{"compound": "Sc5SbSe4", "space_group": "Immm", "method": "DFT (r2SCAN)", "Bader volume averaged over Sc sites [Å3]": 11.7, "Bader volume averaged over Sb sites [Å3]": 35.7, "Bader volume averaged over Se sites [Å3]": 29.9}
{"compound": "Ba2N2S", "space_group": "C2/c, no. 15", "method": "r2SCAN+rVV10", "Bader volume averaged over Ba sites [Å3]": 26.7, "Bader volume averaged over N sites [Å3]": 16.2, "Bader volume averaged over S sites [Å3]": 35.1}
{"compound": "Ti2CoIrSb2", "space_group": "Pm, no. 6", "method": "DFT (r2SCAN)", "Bader volume averaged over Ti sites [Å3]": 10.8, "Bader volume averaged over Co sites [Å3]": 15.9, "Bader volume averaged over Ir sites [Å3]": 24.1, "Bader volume averaged over Sb sites [Å3]": 23.4}
{"compound": "pyrite-type CoTe2", "method": "DFT (r2SCAN)", "Bader volume averaged over Co sites [Å3]": 12.8, "Bader volume averaged over Te sites [Å3]": 26.0}
{"compound": "TaNb2Te2Se4", "space_group": "P3m1", "method": "r2SCAN+rVV10", "Bader volume averaged over Ta sites [Å3]": 15.6, "Bader volume averaged over Nb sites [Å3]": 14.2, "Bader volume averaged over Te sites [Å3]": 32.8, "Bader volume averaged over Se sites [Å3]": 28.5}
{"compound": "Ca2Mg3Ir2Ga", "space_group": "Cm, no. 8", "method": "DFT (r2SCAN)", "Bader volume averaged over Ca sites [Å3]": 15.0, "Bader volume averaged over Mg sites [Å3]": 10.6, "Bader volume averaged over Ir sites [Å3]": 43.1, "Bader volume averaged over Ga sites [Å3]": 22.7}
{"compound": "Ti3Nb2Mo", "space_group": "P2_1/m, no. 11", "method": "DFT (r2SCAN)", "Bader volume averaged over Ti sites [Å3]": 12.2, "Bader volume averaged over Nb sites [Å3]": 20.4, "Bader volume averaged over Mo sites [Å3]": 24.4}
{"compound": "Tl3InNp2S6", "space_group": "C2/m, no. 12", "method": "r2SCAN+rVV10", "Bader volume averaged over Tl sites [Å3]": 30.0, "Bader volume averaged over In sites [Å3]": 15.8, "Bader volume averaged over Np sites [Å3]": 21.0, "Bader volume averaged over S sites [Å3]": 27.8}